crystal  symmetry  case  functional  remark  result
the reaction AlH2(dmap)* → AlH(dmap)* + H* on Al/Cu-terminated η2-CuAl(001) (axes b < c < a)  -  dmap: 1-dimethylamino-2-propoxide  harmonic transition-state theory on optB88-vdW//rev-vdW-DF2  the same calculation in rev-vdW-DF2 missed its lab check on barriers  lg(k_fwd/s⁻¹) at 200 °C 5.7; lg(k_fwd/s⁻¹) at 300 °C 7.1; lg(k_fwd/s⁻¹) at 400 °C 8.1; log10 k_b (s⁻¹ per site, unit coverages) at 300 °C 8.1; log10 of the probability of reaction per surface impingement from the gas at 300 °C 0.0
F adatom on freestanding 1L-WS2 (2H, biaxial strain ε = +4%)  -  -  rev-vdW-DF2  such values missed their lab check  (+/0) defect level above the top of the valence band 0.16 eV; (+/0) defect level below the bottom of the conduction band 0.85 eV; position of the +1/0 defect transition level relative to E_vac -5.58 eV; (0/−) defect level above the top of the valence band 0.66 eV; (0/−) defect level below the bottom of the conduction band 0.35 eV; position of the 0/-1 defect transition level relative to E_vac -5.08 eV
β-Si3N4(0001) surface with 6.0 NH2/nm² and 6.0 NH/nm²  -  reaction N-H* + Nb(OEt)5 → N-Nb(OEt)4* + EtOH (first ligand exchange), 1.50 nm² cell  HSE06-D3(BJ)//r2SCAN+rVV10  -  theoretical HOMO–LUMO gap of the thin slab before reaction (including surface states) 4.14 eV; highest occupied level of the slab relative to the vacuum level before the reaction -4.87 eV; vacuum-referenced LUMO level of the slab prior to the reaction -0.73 eV; theoretical electronic gap of the thin slab model with its surface states in the TS structure 3.30 eV; theoretical band gap of the thin slab after the reaction step (surface states included, any gas-phase product removed) 3.74 eV; vacuum-aligned highest occupied eigenvalue of the slab in the final state without any gas-phase product -4.93 eV
F⁻-mediated splitting of TaO(OH)2-OTaO(OH)2 (Ta2O5 model cluster) at its Ta–O bond under aqueous conditions  -  6 further explicit waters, etchant at 1 mol/L, a path on which the metal first binds the new group  r2SCAN-D4/SMD//B3LYP-D4  this method missed its lab check; the change with temperature is unreliable; the metal has fewer neighbors than in many solids, so may react far more easily than its film; the metal may hold too few waters; ωB97M-V's barriers on metals are below measured ones; forms with a further bridge, which can be much lower, were left out  log10 of the pseudo-first-order Eyring rate constant per bond in s⁻¹ at 80 °C and 1 mol/L etchant 5.3
bare Al(111)  -  ordered monolayer of the phosphonic acid C12H11O3P (R-PO(OH)2 → RPO3H* + ½ H2, R = biphenyl-4-yl), 4.15 molecules per nm², 2 per cell  r2SCAN+rVV10 on rev-vdW-DF2 geometries  not checked against measurements; a thicker slab binds a little more weakly; a proton has passed between the heads, so the equation gives their average form  reaction energy per molecule relative to the uncoated surface and gas-phase molecules (negative = favorable) -3.13 eV
Si-I  -  complex formed by an indium substitutional and a gold substitutional, charge +1, spin 1/2, about Cs symmetry, nucleus: Si with 4 Si at 2.35 to 2.36 Å, 3.76 Å from the atom with the most spin  HSE  the isotropic part lacks core polarization  ²⁹Si HFC A_xx (principal value of smallest magnitude) -6.33 MHz; middle principal silicon-29 HFC value by magnitude -6.57 MHz; silicon-29 hyperfine interaction along the principal axis of strongest coupling -16.3 MHz
MnCl2 surface with (10-14) orientation  -  reaction Mn* + Cl* + HI(g) → MnI* + HCl(g) at a top Mn atom (originally bonded to 5 Cl), 1.58 nm² cell  rev-vdW-DF2//r2SCAN+rVV10  not checked against measurements  reaction energy of ligand uptake -0.08 eV
reaction Ni(CH2CHCH2)2* → Ni(CH2CHCH2)* + CH2CHCH2* on Ni-terminated δ-Ni2Si(100) (axes b < a < c) precovered with 2.9 N(CH3)2 per nm²  -  1.05 nm² cell  r2SCAN+rVV10//rev-vdW-DF2  the same calculation in rev-vdW-DF2 missed its lab check on clean surfaces' barriers; the layer rearranges into a higher form than its reference, and a lower one may exist; the clean surface was searched harder than the layer; DFT didn't follow the whole path; it binds differently on the clean surface  transition-state energy relative to that on the clean surface, both referenced to the gas phase 1.53 eV
c-BN  -  complex formed by a magnesium dopant on a boron site and a carbon dopant on a nitrogen site, charge -1, spin 1/2, about C3v symmetry, nucleus: N with 3 B at 1.50 Å and 1 Mg at 1.83 Å, 3.04 Å from the atom with the most spin, mean of 3 alike  DD-PBE0 on HSE06 geometries  -  ¹⁴N isotropic hyperfine coupling constant 2.07 MHz; ¹⁴N anisotropic hyperfine constant b (A∥ = a + 2b) 0.93 MHz; e²Qq/h (¹⁴N) -3.39 MHz; integrated spin magnetization in the atom's Voronoi volume 0.012 electrons
cubic Au  Fm-3m, no. 225  vacancy-mediated migration of aluminum, on Au's site, paired with a vacancy of Au  r²SCAN  -  Q_Bader(Al), lowest-energy state 1.84 e; magnetic moment of the aluminum atom in the minimum-energy configuration 0 μB; relaxation volume in the lowest-energy state -9.8 Å3; shortest Al-Au distance in the lowest-energy state 2.83 Å
hexagonal Ti3SiC2  P63/mmc, no. 194  iridium dopant on a titanium site, the lowest of the inequivalent sites  PBEsol on r2SCAN geometries  not checked against measurements  solution energy of Ir relative to bulk Ir and bulk Ti 2.17 eV
bare (10-10) facet of hexagonal wurtzite ZnO  -  Cl atom (bonded to 2 Zn of the surface) of the adsorbed product of the step SiCl3* → SiCl2* + Cl* (earlier: Si2Cl6 dissociates at its bond to SiCl3; SiCl3 = trichlorosilyl), coverage 0.75 per nm²  r2SCAN ΔSCF on r2SCAN+rVV10 geometries  its lab check passed, but had no case like this; the product may have lower forms  Cl 2p3/2 core ionization energy (relative to the vacuum level of the surface with no adsorbate, calibrated using one experimental peak) 203.41 eV